Simulation summary

Compound	Space group	Case	Theory	Remark	Result
Ga3Te2Se	Cm	-	PBE+D3(BJ)	-	hole effective mass m_h* harmonically averaged over directions 0.298 m₀
MoSiC2	P6_3mc	N-for-C substitution (next to 1 Mo and 3 Si), doped with 25% nitrogen	r²SCAN	-	a 3.011 angstrom; c lattice constant 11.46 angstrom; average distance from the dopant site to its 4 nearest neighbors 1.941 angstrom; relative change in mean atomic volume -3.336 %
ilmenite-type MgGeO3	R-3	(0001) surface, 9.3 Å film	HSE06@PBE	-	ionization potential 7.16 eV
YInGa2Al4O12	R3	-	LDA	doubtful: it includes the strain energy of another functional's geometry	enthalpy of mixing ΔH_mix from the R32 end members YGaAl2O6 and InGaAl2O6 -2.173 meV per atom